Simulation summary

r²SCAN gives Cd₃HgZn₂Te₆ in P3m1, #156 a mean atomic volume of 33.0 A^3/atom. PBEsol gives HfAuGa in F4̄3m, #216 ((001)-plane biaxial strain: +2%) a strain-induced change in total energy of 7.678 meV/atom and a ⟨σ_∥⟩ (tension positive) of 3.216 GPa. PBEsol gives TaNb₂Ru₆Pt₃ in C2/m, #12 an E_form of -0.43 eV per atom. PBEsol gives Hf₃N₄ in C2/m, #12 ((001)-plane biaxial strain: -1.5%) (remark: doubtful) an average high-frequency dielectric constant of 10.35 and an orientationally averaged refractive index in the long-wavelength limit of 3.217. r²SCAN gives Ti₂MoGa in Fm3̄m, #225 a c44 of 81.40 GPa, a Poisson's ratio (Hill) of 0.330, a longitudinal wave speed c_L in a polycrystal of 5.933 km/s, a S-wave velocity of the polycrystalline material of 2.989 km/s and a Debye temperature (elastic) of 399.1 K. optPBE-vdW predicts that RbLiHgTe₂ in I4̄m2, #119 has a harmonic average of the effective mass of holes over crystal directions of 0.194 m_0. MACE-MPA-0 (machine-learned potential) gives Sr₄ZnTl in P4/mmm, #123 a c44 of 13.52 GPa, a Poisson's ratio (Hill) of 0.243, a longitudinal wave speed c_L in a polycrystal of 2.947 km/s, a S-wave velocity of the polycrystalline material of 1.716 km/s and a Debye temperature (elastic) of 166.5 K. PBEsol predicts that K₃O₄Br in I4/mmm, #139 has a near-Fermi-level density of states (DOS, window half-width ≈ 0.2 eV) of 1.542 states/eV per atom. r2SCAN+D3(BJ) gives CaBeZn₂S₄ in P3m1, #156 an E_form of -1.24 eV per atom. r2SCAN+rVV10 gives Ti₃ReNi₂ in P4/mmm, #123 (-3% [100] uniaxial strain) a mean atomic volume of 13.7 A^3/atom. PBEsol gives MgZr₂Pd₃ in P4/mmm, #123 a near-Fermi-level density of states (DOS, window half-width ≈ 0.2 eV) of 0.838 states/eV per atom, a c11 of 117.9 GPa, a c12 of 123.1 GPa, a c13 of 115.7 GPa, a c33 of 169.3 GPa and a c44 of 42.89 GPa. r2SCAN+rVV10 gives In₂S₂Te in R3m, #160 a minimum optical phonon frequency ω_min at the Γ point (imaginary modes negative) of -58.10 1/cm.